Compound	System	Method	Remark	log10 kf(200 °C) in s⁻¹	log10 kf(300 °C) in s⁻¹	log10 kf(400 °C) in s⁻¹
CH3CH(CH3)OH* → CH3C(CH3)OH* + H* on Ru(0001) with 1.9 nm⁻² of preadsorbed 1,3-cyclohexadiene	1.59 nm² cell, chd: 1,3-cyclohexadiene	harmonic transition-state theory on RPBE//rev-vdW-DF2	may be too fast, as any rise to the separated fragments isn't counted; the reactant is unbound in this method, so this means little	1.5	3.4	4.8